At the rev-vdW-DF2 level, the reaction Ni(CH3CH(CH3)NC(CH3)NC(CH3)CH3)(iPr-amd)* → Ni(iPr-amd)* + CH3CH(CH3)NC(CH3)NC(CH3)CH3* on Al/Ni-terminated NiAl(110) (iPr-amd: N,N'-diisopropylacetamidinate) shows a Ni-N bond length in the transition state (breaking bond) of 2.67 angstrom, an imaginary frequency of the transition state (magnitude, rigid slab) of 66 cm⁻¹, a net Bader charge on the adsorbate in the activated complex of -2.17 e and a ΔE_ZPE‡ for the forward reaction of -0.07 eV.
At the rev-vdW-DF2 level, the reaction NiCp(NO)* → Ni(Cp)* + NO* on Ni-terminated δ-Ni2Si(100) (axes b < a < c) shows a Ni-N bond length in the transition state (breaking bond) of 3.31 angstrom, an imaginary frequency of the transition state (magnitude, rigid slab) of 115 cm⁻¹, a net Bader charge on the adsorbate in the activated complex of -0.68 e and a ΔE_ZPE‡ for the forward reaction of -0.05 eV.